Computed values

| Formula | Symmetry | Case | Method | Remark | Result |
|---|---|---|---|---|---|
| Co (cobalt metal) | Fm-3m | [010] step on the (100) surface, no reconstruction, monolayer-high, from the (501) vicinal surface with 8.7 Å wide terraces | DFT-PBEsol | - | lowering of the step energy by relaxation (per period) 59 meV; number of missing neighbours per period (within 2.94 Å, beyond the terraces') 2; step period 3.46 Å; step height 1.73 Å |
| MgCp2 adsorbed on hydroxylated β-Ga2O3(010), with 5.8 terminal OH and 5.8 bridging OH per nm² | - | not dissociated, surface concentration 0.73E14 cm-2 | r2SCAN+rVV10 | partly dissociated, with a bond stretched by over 18% | shortest bond from adsorbate Mg to surface O 1.98 Å; largest change in Mg-C bond length on adsorption 1.431 Å; largest change in C-C bond length on adsorption -0.017 Å |
| Pt(PF3)2 adsorbed on Pt(111) | - | - | RPBE//rev-vdW-DF2 | the same calculation in rev-vdW-DF2 missed its lab check; some starts fell apart, so it may be short-lived | formation energy (against Pt(s), HF(g), PH3(g) and H2(g)) -3.66 eV |
| trivalent Si center back-bonded to two Si atoms and one O atom near the Si(001)/HfO$_2$ interface | - | 0.6 Å into the Si from interface 2, the lower (001) face of Si against HfO2, total charge 0, reaction: Si-H + HF → Si-F + H2 | RPBE + transition-state theory with a kT/h prefactor | one path at one site in one model; not checked against measurements | log10 of the zero-point-corrected forward rate per second (at 125 °C) 2.7; log10 of the zero-point-corrected forward rate per second (at 400 °C) 7.1; log10 of the zero-point-corrected reverse rate per second (at 125 °C) -14.5; log10 of the zero-point-corrected reverse rate per second (at 400 °C) -3.1 |
| ordered AlSb$_{0.5}$As$_{0.5}$ | P-4m2 | Bi dopant on a Sb site (BiSb), ordered alloy | DD-RSH-CAM | this charge state isn't settled | distance from the Bi atom to its nearest neighbour, Al (charge +1) 2.69 Å; displacement of the Bi atom from the lattice site (charge +1) 0.06 Å |
| amorphous In-Ga-Zn oxide (In:Ga:Zn = 1:1:4) | - | O atom (bonded to 1 In, 1 Ga and 1 Zn; 3.29 Å from the defect) at an O vacancy (charge 0; the missing O was bonded to 3 Zn; nearest metals Zn at 1.6 Å, Zn at 1.7 Å, Zn at 2.1 Å, Zn at 3.0 Å and Zn at 3.0 Å) | LAK on r2SCAN geometries | such values missed their lab check; a learned potential made the glass | quadrupole coupling C_Q of ¹⁷O 4.23 MHz |
| the aqueous reaction HF + SiF3(OAl(OH)2(H2O)) → SiF4 + Al(OH)3(H2O) | - | undissociated molecules at 1 mol/L in pure water, no explicit solvent | DLPNO-CCSD(T)/CBS//B3LYP-D4 plus ωB97M-V/SMD solvation | checked against only a few measurements; the continuum hydrates HF too weakly | Gibbs energy of reaction at 25 °C 14.5 kJ/mol |
| a-Al$_2$O$_3$/a-InGaZnO$_4$ stack | - | Al atom (bonded to 4 O at 1.77 to 1.85 Å and 1 Cl at 2.36 Å; bonded to the added Cl; 0.3 Å into the amorphous InGaZnO4 from the interface) at an O vacancy with added 2 Cl (charge 0; 0.4 Å into the amorphous InGaZnO4 from the interface) in a stack | r2SCAN ΔSCF on HSE06 geometries | atoms' shifts narrowly missed their lab check; one small model of the interface; includes a wider rearrangement of the stack; the frozen core made Al's shifts 12% off in test molecules; the band offset between the layers probably has the wrong sign | core-level Al 2p binding-energy shift (relative to the mean line inside the amorphous Al2O3 without the defect) -0.38 eV |
| gallium zinc oxide (amorphous, 5 Ga per 1 Zn) | - | O atom (bonded to 3 Ga and 1 Zn; to 2 Ga and 1 Zn without the defect; 2.84 Å from the defect) at interstitial H (charge -1; as H on metal; nearest metals Ga at 1.5 Å, Zn at 2.0 Å, Ga at 3.0 Å, Ga at 3.3 Å and Ga at 3.3 Å) | DFT-r2SCAN | such values missed their lab check; a learned potential made the glass; usually not the lowest form at this charge; includes a lasting rearrangement of the glass | quadrupole coupling C_Q of ¹⁷O 3.46 MHz; field-gradient asymmetry η 0.58 |
| Ba/Ta-codoped HfO$_2$ in the antipolar Pbca phase, 6.25 cation% Ba and 12.5 cation% Ta | - | relaxed lattice parameters and positions (zero stress), one Hf$_{26}$Ta$_4$Ba$_2$O$_{64}$ SQS, no configurational averaging | DFT (LDA) | not checked against measurements | energy relative to the polar Pca21 phase -19.3 meV per formula unit |
| α-aluminium oxide | - | O–Ga defect pair (O$_\text{i}$–Ga$_\text{Al}$), charge +1, spin 1/2, about C1 symmetry, nucleus: O with 1 O at 1.32 Å and 2 Al at 1.88 to 2.03 Å, 1.32 Å from the atom with the most spin | DFT-HSE06 | - | net p spin on the atom (in its PAW sphere) 0.229 electrons |
| wurtzite gallium mononitride | P6$_3$mc | P–Li defect pair (PN–LiGa), charge -2, atom: Li with 3 N at 2.00 Å and 1 P at 2.23 Å, part of the defect | DFT-r2SCAN | - | Bader charge of Li (ground state) 0.82 e |